Calculations on the gas-phase reaction GaCl2(OSiH3) → GaCl(OSiH3) + Cl with a collision-limit estimate on ωB97M-V//PBE0-D3(BJ) (remark: not checked against measurements) yield a common logarithm of an upper bound on the high-pressure-limit rate constant in s⁻¹ at 200 °C of -28.0, a common logarithm of an upper bound on the high-pressure-limit rate constant in s⁻¹ at 300 °C of -20.2 and a common logarithm of an upper bound on the high-pressure-limit rate constant in s⁻¹ at 400 °C of -14.7.